At the HSE06@PBE level, the ZnSnO$_{3}$(1 0 0) surface (C2/m, No. 12) (18.9 Å thick film) shows an electron affinity (EA) of 5.32 eV.